Relaxed structures from a DFT study of one impact of a neutral 15 eV Ar atom on initially bare Si(100), with buckled dimers (p(2×2)), after adding 10.2 Cl per nm²; incident along the normal, aimed at a point 0.1 Å from the highest atom, on a line that passes 0.10 Å from Cl 1.0 Å above the top and 1.68 Å from Si at the top

They can include metastable forms, forms that only their symmetry keeps from distorting, and reference structures, such as a clean host or a free molecule. Many lattices were held, and may come from another functional. Learned potentials proposed many of the starting structures, and made any amorphous part.

A slab after an impact (24 Cl, 32 H and 144 Si atoms), relaxed in r2SCAN with the first 64 atoms held:
200
Lattice="10.8715 10.8715 0 -10.8715 10.8715 0 0 0 29.7" pbc="T T F"
H -1.903 3.509 2
H 3.515 3.532 2.007
H -0.791 4.621 2
H 4.622 4.638 2.007
H -4.622 6.233 2.007
H 0.791 6.251 2
H -3.515 7.339 2.007
H 1.903 7.362 2
H -7.338 8.945 2
H 3.533 8.945 2
H -1.92 8.968 2.007
H 8.951 8.968 2.007
H -6.227 10.056 2
H -0.814 10.074 2.007
H 4.644 10.056 2
H 10.057 10.074 2.007
H -10.057 11.669 2.007
H -4.644 11.687 2
H 0.814 11.669 2.007
H 6.227 11.687 2
H -8.951 12.775 2.007
H -3.533 12.798 2
H 1.92 12.775 2.007
H 7.338 12.798 2
H -1.903 14.381 2
H 3.515 14.404 2.007
H -0.791 15.492 2
H 4.621 15.51 2.007
H -4.622 17.105 2.007
H 0.791 17.123 2
H -3.515 18.211 2.007
H 1.903 18.234 2
Si 0 0 2.928
Si -2.718 2.718 2.928
Si 2.718 2.718 2.928
Si -5.436 5.436 2.928
Si 0 5.436 2.928
Si 5.436 5.436 2.928
Si -8.154 8.154 2.928
Si -2.718 8.154 2.928
Si 2.718 8.154 2.928
Si 8.154 8.154 2.928
Si -5.436 10.872 2.928
Si 0 10.872 2.928
Si 5.436 10.872 2.928
Si -2.718 13.589 2.928
Si 2.718 13.589 2.928
Si 0 16.307 2.928
Si -1.359 1.359 4.287
Si -4.077 4.077 4.287
Si 1.359 4.077 4.287
Si -6.795 6.795 4.287
Si -1.359 6.795 4.287
Si 4.077 6.795 4.287
Si -9.513 9.513 4.287
Si -4.077 9.513 4.287
Si 1.359 9.513 4.287
Si 6.795 9.513 4.287
Si -6.795 12.231 4.287
Si -1.359 12.231 4.287
Si 4.077 12.231 4.287
Si -4.077 14.948 4.287
Si 1.359 14.948 4.287
Si -1.359 17.666 4.287
Si -2.709 5.432 5.64
Si -0.003 8.145 5.635
Si 5.433 8.156 5.634
Si -8.162 10.894 5.641
Si 2.711 10.885 5.612
Si 8.161 10.857 5.64
Si -5.444 13.574 5.641
Si 0 13.6 5.627
Si 5.442 13.581 5.633
Si -2.709 16.304 5.602
Si 2.712 16.317 5.647
Si 0 19.027 5.626
Si 0.01 2.724 5.653
Si 2.71 5.43 5.662
Si -5.418 8.153 5.656
Si -2.727 10.856 5.65
Si -4.08 17.622 6.943
Si 1.366 1.375 7.037
Si -1.339 4.097 7.005
Si -4.043 6.778 7.023
Si 1.343 6.81 7.016
Si -6.785 9.547 6.974
Si -1.363 9.483 6.999
Si 4.067 9.545 6.957
Si -4.105 12.206 7.003
Si 1.363 12.239 6.961
Si 6.791 12.207 6.984
Si -6.828 14.892 7.012
Si 4.089 14.95 6.975
Si -1.348 14.979 6.962
Si 1.348 17.7 6.997
Si -1.347 20.367 6.996
Si -8.151 8.22 8.311
Si 2.698 8.232 8.314
Si -0.008 10.888 8.292
Si -2.721 13.612 8.26
Si 2.725 13.594 8.316
Si 8.173 13.567 8.301
Si -5.434 16.253 8.285
Si -2.721 18.96 8.287
Si 0.008 5.449 8.413
Si -2.654 8.098 8.415
Si -10.861 10.862 8.362
Si -5.472 10.867 8.411
Si 5.406 10.875 8.352
Si -0.015 16.341 8.352
Si 5.45 16.282 8.354
Si -8.159 13.57 8.48
Si 4.074 6.8 9.528
Si -6.806 6.843 9.612
Si 6.754 9.405 9.595
Si -1.342 12.297 9.586
Si 1.389 14.981 9.644
Si -4.068 9.464 9.678
Si -9.46 9.567 9.745
Si 1.365 9.635 9.705
Si 9.503 12.221 9.683
Si 4.078 12.29 9.728
Si -4.095 14.871 9.654
Si 6.844 14.892 9.683
Si -1.415 17.653 9.741
Si 1.341 4.112 9.816
Si -1.267 6.79 9.886
Si -6.819 12.179 9.898
Si 8.063 10.78 10.887
Si -2.7 10.91 10.872
Si 2.799 5.559 11.023
Si -5.427 8.099 11.033
Si 5.381 8.085 10.969
Si -0.011 13.66 10.957
Si 2.752 16.349 10.978
Si 0.03 19.044 10.988
Si -0.049 2.694 11.115
Si -2.702 5.331 11.126
Si 2.688 11.026 11.119
Si 5.47 13.587 11.116
Si -2.837 16.255 11.056
Si 0.195 8.225 11.184
Si -5.372 13.549 11.164
Si -8.189 10.827 11.353
Si -4.549 6.246 12.182
Si 6.179 6.232 12.222
Si 3.782 9.242 12.218
Si 9.56 9.601 12.228
Si -1.191 9.795 12.221
Si 4.588 15.489 12.244
Si 4.51 4.526 12.26
Si 6.586 11.895 12.326
Si -1.491 14.853 12.347
Si 1.262 17.599 12.349
Si 2.138 7.436 12.363
Si -1.623 3.76 12.514
Si -4.003 12.065 12.454
Si 1.423 12.599 12.498
Si -6.801 9.21 12.56
Si 1.238 1.475 12.67
Cl -2.556 8.908 13.506
Cl -2.264 19.117 13.45
Si -0.341 11.503 13.581
Si 8.301 12.771 13.61
Si 0.07 16.007 13.581
Si 5.107 10.545 13.68
Si 10.226 11.312 13.675
Si -2.213 13.022 13.651
Si -5.427 10.686 13.788
Si 2.925 18.328 13.805
Cl -0.577 6.58 14.066
Si 1.78 14.474 14.068
Cl -4.21 6.421 14.228
Si 1.668 3.208 14.338
Si -0.368 4.526 14.34
Si 3.635 15.993 14.322
Cl -4.444 17.268 14.289
Si 3.616 4.551 14.439
Si 2.424 6.573 14.521
Cl -6.756 12.133 14.461
Cl 3.884 11.9 14.656
Cl 6.178 9.698 15.199
Cl 0.012 10.569 15.388
Cl -0.589 16.776 15.379
Cl 7.507 13.142 15.473
Cl 2.333 19.304 15.526
Cl -4.717 9.943 15.562
Cl 10.359 10.525 15.571
Cl -2.637 13.496 15.618
Cl 2.98 8.031 15.86
Cl 1.302 13.667 15.917
Cl 1.521 2.312 16.198
Si -5.717 15.003 16.239
Cl -1.069 4.396 16.259
Si 4.185 15.956 16.645
Cl -5.293 6.443 17.262
Cl 4.766 14.124 17.315
Cl 5.437 5.804 17.408
Cl -6.194 13.523 17.581
Cl 2.461 16.453 17.619
